Calculated properties

Task: estimate the r2SCAN meta-GGA result for orthorhombic ordered Cd0.5Hg0.5Te (001) (space group Pnma, orthorhombic) (18.0 Å thick film).
Answer: computed smallest direct gap 1.179 eV